The reaction O-[C3H9Si]* + TiBr4 → O-TiBr3* + [C3H9Si]Br at a full inhibitor layer of (dimethylamino)trimethylsilane (bound by SiMe3(NMe2) + H* → SiC3H9* + C2H7N; 0.7 per nm²) on methyl-functionalized amorphous SiO2 (model of SiOCH) with 2.8 Si-CH3/nm² and 1.4 OH/nm² (at a gas pressure of 10 Pa, in a 1.45 nm² simulation cell) was studied in transition-state theory on r2SCAN+rVV10 (remark: not checked against measurements; one patch of a glass that a learned potential made; the slab may have a lower form; with estimated vibrations), where its log10 of the net rate per site in s⁻¹, ignoring competing reactions (250 °C) equals -13.4, its log10 of the net rate per site in s⁻¹, ignoring competing reactions (400 °C) equals -10.5 and its log10 of the net rate per site in s⁻¹, ignoring competing reactions (550 °C) equals -8.5.